DFT results

PBE+D3(BJ) run on GeSiC2 in P-6m2, +1% uniaxial strain along [0001] finished: hole mass (harmonic mean over directions) = 0.526 m_e
GFN1-xTB (tight binding) run on Si in C2/m finished: calculated band gap = 0.42 eV [experiment: Si (diamond, Fd-3m): band gap = 1.11 eV (298 K)]
GGA-PBE run on AgNiAsCl in R3m, -0.8% biaxial strain in the (0001) plane finished: density of states within about 0.2 eV of the Fermi level = 0.619 states/eV per atom, mean Fermi velocity = 3.231 10⁵ m/s, energy relative to the unstrained cell = 0.543 meV/atom, mean in-plane stress, positive in tension = -0.524 GPa
GGA-PBEsol run on SnCl2, atomically thin sheet finished: electron affinity = 4.38 eV
PBE+D3(BJ) run on NiSbTe4 in P2/m finished: lattice constant a = 5.256 Å, lattice constant b = 3.994 Å, lattice constant c = 7.408 Å, density = 7.384 g/cm³, mean distance to the nearest neighbour = 2.697 Å, β of the conventional cell = 92.53 °
PET-OMat-S (machine-learned potential) run on In2AlAsSb2 in F222, -3% biaxial strain in the (001) plane finished: energy relative to the unstrained cell = 14.97 meV/atom, mean in-plane stress, positive in tension = -3.171 GPa
PBE+D3(BJ) run on NbMoSe2Te2 in P-6m2 (remark: without LO-TO splitting) finished: highest zone-center phonon frequency = 331 cm⁻¹
HSE run on KH2OCl in Cmcm finished: calculated band gap = 6.60 eV
GGA-PBE run on Zn2SnGeN4 in Pc finished: lattice constant a = 5.399 Å, lattice constant b = 6.670 Å, lattice constant c = 5.699 Å, density = 6.118 g/cm³, mean distance to the nearest neighbour = 1.969 Å, β of the conventional cell = 90.06 °
r²SCAN run on VWSi4 in C2/m finished: density of states within about 0.2 eV of the Fermi level = 0.307 states/eV per atom
SCAN run on SnSi3C2Ge2 in Pmm2 finished: formation energy = 0.30 eV per atom
r2SCAN+D3(BJ) run on In3GaSe4 in P3m1, -2% biaxial strain in the (10-10) plane finished: calculated band gap = 0.63 eV
PET-OMat-S (machine-learned potential) run on Ca2CuGe in Amm2 finished: bulk modulus = 41 GPa
GGA-PBE run on Mo3TaCo12 in R-3m finished: calculated band gap = 0.00 eV
DFT-LDA run on PbSe, sheet, -0.5% uniaxial strain in its plane, at right angles to a shortest lattice vector finished: ionization potential = 4.58 eV
PET-OMat-S (machine-learned potential) run on Ti2Ta2Co5Ni in P4mm, +2% uniaxial strain along [001] finished: energy relative to the unstrained cell = 2.947 meV/atom, uniaxial stress, positive in tension = 3.517 GPa
optB88-vdW run on TiAsCl in P3m1 finished: bulk modulus = 33 GPa
DFT-LDA run on B6N5P in P-6m2 finished: volume = 9.9 Å³ per atom
GGA-PBE run on SnSi5C6 in C2 finished: mean electron effective mass = 0.29 electron masses
GGA-PBE run on ZrTi3N4 in C2/m finished: shortest distance from N to its first shell of neighbours = 2.077 Å, longest distance from N to its first shell of neighbours = 2.237 Å
GGA-PBE run on Li6CSe in P-6m2, at 12 GPa finished: density of states within about 0.2 eV of the Fermi level = 0.104 states/eV per atom
DFT-LDA run on SnSi3C4 in P-43m, -1.2% uniaxial strain along [111] finished: lattice constant a = 4.479 Å, density = 4.640 g/cm³, mean distance to the nearest neighbour = 1.912 Å, shortest distance from Si to its first shell of neighbours = 1.886 Å, longest distance from Si to its first shell of neighbours = 1.901 Å, mean transverse strain = 0.170 %
DFT-LDA run on Ba2Hf2P3Br3 in P-6m2, on the lattice of Ba2Hf2P3Cl3 finished: density of states within about 0.2 eV of the Fermi level = 0.276 states/eV per atom
GGA-PBE run on AlCu in Pm-3m, started as CsCl type finished: density of states within about 0.2 eV of the Fermi level = 0.347 states/eV per atom, mean Fermi velocity = 9.031 10⁵ m/s